Calculated properties

- NbPdSi2 in P21/m, at 6 GPa: DFT (PBEsol) lattice constant a 4.809 Å, lattice constant b 3.424 Å, lattice constant c 7.019 Å, density 7.350 g/cm³, mean distance to the nearest neighbour 2.395 Å
- triclinic MnTl2KF6 in #2: PBE+U lattice constant a 6.258 Å, lattice constant b 6.263 Å, lattice constant c 6.348 Å